Simulation summary

crystal  space group  case  functional  ionization energy [eV]
MgHfAs2  I4_1/amd, #141  (100) facet  r2SCAN  4.72
Rb2TeCl4  I4/mmm, #139  (101) facet  r2SCAN+rVV10  5.12